Calculated properties

| Crystal | Symmetry | System | Functional | Remark | Result |
|---|---|---|---|---|---|
| baddeleyite-type HfO2 | - | Si-on-Hf substitution complexed with a Ca-on-Hf substitution | DFT-r2SCAN | - | metastable transition level above valence band (-1/-2) 0.71 eV |
| monoclinic ZrO2 | P21/c | Ca on Zr's site next to interstitial F | DFT-r2SCAN | Ca_Zr–F_i(-1) can rearrange into a lower defect; the host may rearrange around Ca_Zr–F_i(-1); Ca_Zr–F_i can rearrange into a lower defect | metastable transition level above valence band (-1/-2) 1.39 eV |
| ZnTe | - | Te vacancy complexed with a P-on-Te substitution | DFT-HSE06 | the host may rearrange around P_Te–v_Te(-1); P_Te–v_Te can rearrange into a lower defect | metastable transition level above valence band (0/-1) 0.80 eV; metastable transition level below conduction band (0/-1) 1.43 eV |
| GaN | - | F interstitial defect complexed with a Ge-on-Ga substitution | DFT-r2SCAN | - | metastable transition level above valence band (+2/+1) -0.46 eV; metastable transition level above valence band (+1/0) -0.34 eV |
| ordered Hf0.5Zr0.5O2 | No. 7 | O vacancy complexed with an Y-on-Zr substitution, ordered alloy phase | DFT-HSE06 | - | metastable transition level above valence band (-1/-2) 5.33 eV; metastable transition level below conduction band (-1/-2) 0.25 eV; metastable transition level above valence band (-2/-3) 5.22 eV; metastable transition level below conduction band (-2/-3) 0.36 eV |
| α-Al2O3 | No. 167 | Ge-on-Al substitution | PBE0 | some electrons of Ge_Al(-3) may be the host's own | metastable transition level above valence band (-2/-3) 8.16 eV |
| AlN | - | Y-on-Al substitution complexed with an O-on-N substitution | DFT-r2SCAN | - | metastable transition level above valence band (+1/0) 4.40 eV; metastable transition level above valence band (0/-1) 4.57 eV |